First-principles data

the gas-phase reaction SiCl(NMe2)3 → Si(NMe2)3 + Cl; a collision-limit estimate on ωB97M-V//PBE0-D3(BJ) (remark: not checked against measurements); upper bound on log10(k∞/s⁻¹) at 200 °C -38.8; upper bound on log10(k∞/s⁻¹) at 300 °C -29.0; upper bound on log10(k∞/s⁻¹) at 400 °C -22.2
gas-phase reaction InCl2(NSi2H6) → InCl2 + NSi2H6, NSi2H6: disilylamido; a collision-limit estimate on PBE0-D3(BJ) (remark: not checked against measurements); upper bound on log10(k∞/s⁻¹) at 200 °C -13.3; upper bound on log10(k∞/s⁻¹) at 300 °C -7.6; upper bound on log10(k∞/s⁻¹) at 400 °C -3.5
the gas-phase reaction ScCl3(NH2Me) → ScCl3 + MeNH2; a collision-limit estimate on r2SCAN-D4//PBE0-D3(BJ) (remark: not checked against measurements); upper bound on log10(k∞/s⁻¹) at 200 °C -0.4; upper bound on log10(k∞/s⁻¹) at 300 °C 2.8; upper bound on log10(k∞/s⁻¹) at 400 °C 5.0
the gas-phase reaction SnCl4(NH2Me) → SnCl4 + MeNH2; a collision-limit estimate on PBE0-D3(BJ) (remark: not checked against measurements); upper bound on log10(k∞/s⁻¹) at 200 °C 9.2; upper bound on log10(k∞/s⁻¹) at 300 °C 10.7; upper bound on log10(k∞/s⁻¹) at 400 °C 11.7
gas-phase reaction AlMe2Cl(NH3) → AlMe2Cl + NH3; a collision-limit estimate on PBE0-D3(BJ) (remark: not checked against measurements); upper bound on log10(k∞/s⁻¹) at 200 °C 4.8; upper bound on log10(k∞/s⁻¹) at 300 °C 6.9; upper bound on log10(k∞/s⁻¹) at 400 °C 8.4
gas-phase reaction InH2(SiH3) → InH(SiH3) + H; a collision-limit estimate on ωB97M-V//PBE0-D3(BJ) (remark: not checked against measurements); upper bound on log10(k∞/s⁻¹) at 200 °C -16.9; upper bound on log10(k∞/s⁻¹) at 300 °C -11.2; upper bound on log10(k∞/s⁻¹) at 400 °C -7.2
gas-phase reaction P(CF3)Cl2 → PCl2 + CF3; a collision-limit estimate on ωB97M(2)//PBE0-D3(BJ) (remark: not checked against measurements); upper bound on log10(k∞/s⁻¹) at 200 °C -10.6; upper bound on log10(k∞/s⁻¹) at 300 °C -5.4; upper bound on log10(k∞/s⁻¹) at 400 °C -1.8
gas-phase reaction [Zn(NiPr2)2]2 → 2 Zn(NiPr2)2; a collision-limit estimate on ωB97M-V//PBE0-D3(BJ) (remark: not checked against measurements); upper bound on log10(k∞/s⁻¹) at 200 °C 11.9
gas-phase reaction Hf(NH2)(NMe2)3 → Hf(NMe2)3 + NH2; a collision-limit estimate on r2SCAN-D4//PBE0-D3(BJ) (remark: not checked against measurements); upper bound on log10(k∞/s⁻¹) at 200 °C -29.0; upper bound on log10(k∞/s⁻¹) at 300 °C -20.9; upper bound on log10(k∞/s⁻¹) at 400 °C -15.3
the gas-phase reaction GaF2 → GaF + F; a collision-limit estimate on r2SCAN-D4//PBE0-D3(BJ) (remark: not checked against measurements); upper bound on log10(k∞/s⁻¹) at 200 °C -17.8; upper bound on log10(k∞/s⁻¹) at 300 °C -11.9; upper bound on log10(k∞/s⁻¹) at 400 °C -7.9
gas-phase reaction SeHPh → SeH + Ph; a collision-limit estimate on r2SCAN-D4//PBE0-D3(BJ) (remark: not checked against measurements); upper bound on log10(k∞/s⁻¹) at 200 °C -15.2; upper bound on log10(k∞/s⁻¹) at 300 °C -9.5; upper bound on log10(k∞/s⁻¹) at 400 °C -5.5
gas-phase reaction SnH3I → SnH3 + I; a collision-limit estimate on CCSD(T)//PBE0-D3(BJ) (remark: not checked against measurements); upper bound on log10(k∞/s⁻¹) at 200 °C -13.5; upper bound on log10(k∞/s⁻¹) at 300 °C -8.3; upper bound on log10(k∞/s⁻¹) at 400 °C -4.7